Computed values

Ni5O8 (space group R-3m) / r2SCAN+U / density of states effective mass for electrons 1.9 m₀ / effective density of states in the conduction band at room temperature 6.7e+19 cm^-3 / energy of the next same-spin conduction band above the lowest conduction band 0.15 eV / spin splitting between the conduction band edges 0.02 eV / effective hole mass 2.0 m₀ / density-of-states mass md* for holes 2.8 m₀
Fe4NiPd3 (space group C2/m) / r²SCAN / main component Vzz of the EFG tensor at Ni -4.83 ×10²¹ V/m² / electric field gradient asymmetry η at the nickel nucleus 0.25 / size of the Ni NMR quadrupolar coupling CQ 18.9 MHz / max. NQR freq. (Ni) 9.55 MHz
intermetallic HfZr2Co (space group Cmcm) / r²SCAN / main component Vzz of the EFG tensor at Hf -2.77 ×10²¹ V/m² / electric field gradient asymmetry η at the hafnium nucleus 0.65 / size of the Hf NMR quadrupolar coupling CQ 226 MHz / max. NQR freq. (Hf) 46.2 MHz / main component Vzz of the EFG tensor at Zr -4.96 ×10²¹ V/m² / electric field gradient asymmetry η at the zirconium nucleus 0.05
AcGeBO5 (space group P3121) / r²SCAN / ⟨q_Bader⟩(Ac) 2.41 e / ⟨q_Bader⟩(Ge) 2.45 e / ⟨q_Bader⟩(B) 2.44 e / ⟨q_Bader⟩(O) -1.46 e
CaRh2GeSi (space group P4/nmm) / r²SCAN / enthalpy of formation -0.89 eV atom⁻¹
La6MnSn2S14 (space group P3) / r2SCAN shifted to the HSE06 gap / RI at 589 nm (polarization ⊥ c) 2.65 / c-axis refractive index at 589 nm 2.64
lithium copper titanium sulfide LiCu3TiS4 (space group P-43m) / r²SCAN / density of states effective mass for electrons 3.6 m₀ / effective density of states in the conduction band at room temperature 1.7e+20 cm^-3 / spacing of the two lowest CBs 0.35 eV / effective hole mass 0.96 m₀ / density-of-states mass md* for holes 2.1 m₀ / effective density of states in the valence band at room temperature 7.8e+19 cm^-3
potassium manganese zirconium sulfide K2MnZr2S6 (space group C2/m) / r2SCAN+rVV10 / total magnetic moment per atom 0.00 Bohr magnetons per atom
zirconium titanium nitride Zr2TiN3 (space group Immm) / r²SCAN / intraband plasma frequency 7.28 eV / rms band velocity at the Fermi level 7.78 ×10⁵ m/s / ρ·λ 7.50 ×10⁻¹⁶ Ω m² / lowest plasma frequency ωp 6.64 eV / maximum Drude plasma frequency 7.88 eV / ρ0λ along the best axis 6.49 ×10⁻¹⁶ Ω m²
thallium strontium manganese bromide TlSrMnBr6 (space group P-3) / r2SCAN+U+rVV10 / Mn–Br nearest-neighbor distance 2.55 Å / Tl–Br nearest-neighbor distance 2.81 Å / Sr–Br nearest-neighbor distance 2.98 Å
C20H15BrN2OS (space group P-1) / r2SCAN+rVV10 / per-atom electron population of the occupied C(2p) states 2.8 / centre of gravity of the occupied C 2p states with respect to the top of the valence band -4.97 eV / per-atom electron population of the occupied H(1s) states 0.7 / centre of gravity of the occupied H 1s states with respect to the top of the valence band -6.04 eV / per-atom electron population of the occupied O(2p) states 4.6 / centre of gravity of the occupied O 2p states with respect to the top of the valence band -3.57 eV
ThCoBN (space group P4/nmm) / r²SCAN / DOS at the Fermi level (SOC included) 0.36 per eV per atom